First-principles data

DFT-r2SCAN gives Ti2VFe4Al in #123 a theoretical density of 6.86 g/cc, a formation energy ΔEcp relative to the most competing phases of 45 meV per atom, an atomization energy per atom of 4.75 eV atom⁻¹ and a total density of states (TDOS) at EF of 0.08 per eV per atom.
r2SCAN+rVV10 gives ZrICl in #156 a smallest eigenvalue of the plasma frequency tensor of 0.83 eV, a fraction of incident solar radiation absorbed by a flat surface of 53 %, a plasmonic quality factor −ε1/ε2 at 633 nm of 0.27, a reflectivity at 633 nm of 50 %, a visible light transmittance of a film 10 nm thick of 80 % and a polarization contrast in reflectance at 633 nm of 45 points.
DFT-r2SCAN gives Ti2Ga in P63/mmc a maximum on-site magnetic moment of 0.34 μ_B, a magnetization of 0.16 T, a Fermi-level spin polarization magnitude of 22 % and an energy gain of the FM state over the most stable alternative spin configuration of 1 meV per magnetic atom.
a fit to the RPA's screening (on r2SCAN's bands) predicts that anti-CdCl2-type cesium monoxide has a screening parameter of 1.17 Å⁻¹.
DFT-r2SCAN gives Sr2YSbO6 in #225 a clamped-ion dielectric permittivity ε(∞) of 3.67.
DFT-r2SCAN gives TlCuHfSe3 in Cmcm a clamped-ion dielectric permittivity ε(∞) of 10.44, a lowest optic-mode frequency ω_opt,min of 27 1/cm, an ω_max(Γ) with LO–TO splitting of 220 1/cm, a highest principal index of refraction of 3.39 and an average Born effective charge of Tl of 2.39 e.
As measured, K2S2O7 (C2/c) has a density of 2.512 g/cm³ (298 K). DFT-r2SCAN gives potassium pyrosulphate (K2S2O7) in #15 a theoretical density of 2.58 g/cc, a formation energy ΔEcp relative to the most competing phases of -61 meV per atom and an atomization energy per atom of 4.31 eV atom⁻¹.
DFT-r2SCAN gives NaLuSiO4 in Pnma a formation energy of -3.2 eV atom⁻¹.
DFT-r2SCAN predicts that lanthanum sulfoiodide (LaSI) in #61 has a clamped-ion permittivity ε∞ computed with the r2SCAN functional of 5.64.
r2SCAN+rVV10 gives Na3In4Te8 in #89 a V/N of 32 Å³/atom.
DFT-r2SCAN predicts that BaNdO(BO3) in P-62m has a formation energy of -3.2 eV atom⁻¹.
r2SCAN+rVV10 predicts that RbMo3O9 in P6/mmm has a formation energy of -2.2 eV atom⁻¹.